DFT results

According to DFT (r2SCAN), H_i in a-Sn-Zn-O (Sn:Zn = 1:2) (charge state +1, hydroxyl group, O–Zn bonds 2.01 and 2.26 Å, O–Sn bond 2.14 Å, nearest H···O contact 2.35 Å) (remark: a learned potential made the glass; this method's wavenumbers just missed their lab check) has an O-H stretching frequency in the harmonic approximation of 3685 cm-1, an O-H bond length of 0.970 Å and a Bader charge of H of 0.58 e.
According to hybrid DFT (HSE06), a regular Ge-Ge bond with 2 added F atoms near the nitrided GeO$_{2}$/Ge(001) interface (located in Ge, interface 2 at a distance of 1.1 Å) (remark: one site in one model) has a net magnetic moment (spin only) in charge state +1 of 1 μB and a maximum on-site spin moment from Hirshfeld partitioning, on Ge, charge state +1 of 0.26 μB.
At the r²SCAN ΔSCF on r²SCAN+rVV10 geometries level, a C atom (in a molecule with no bond to the surface; bonded to 3 H and C; one of 4 alike) of intact adsorbed Zr(NEtMe)4 on α-cristobalite SiO$_{2}$(101) surface with 2.4 OSi(CH3)3 and 2.4 OH groups per nm² (areal coverage of 0.61 per square nanometer) (remark: not checked against measurements; one of several forms of this termination) shows a shift in C 1s core-electron binding energy from that of C bonded to 3 H and C in gas-phase Zr(NEtMe)4 of -0.60 eV, an initial-state part of the C 1s shift (relative to C bonded to 3 H and C in gaseous Zr(NEtMe)4) of -0.13 eV and a final-state (screening) part of the C 1s shift (relative to C bonded to 3 H and C in gaseous Zr(NEtMe)4) of -0.47 eV.
At the HSE06//r²SCAN+rVV10 level, the removal of one surface atom as SiCl2(g) on Si$_{0.5}$Ge$_{0.5}$(100) with the buckled-dimer p(2×2) reconstruction, originally bare, with an adsorbed Cl density of 8.2 atoms nm⁻² (lateral cell area of 1.23 nm²) (remark: not checked against measurements; a rebuilt layer, which a real surface needn't reach; an upper bound; one random arrangement of the alloy) shows a minimum removal energy over the sites sampled, any ligands coming from the surface of 2.48 eV.